First-principles data

Compound; Symmetry; Theory; Formation energy [eV per atom]
PbHf3Se8; Cmmm, #65; PET-OMat-S (machine-learned potential); -0.9
SnZnO2; P4mm; rev-vdW-DF2; -1.3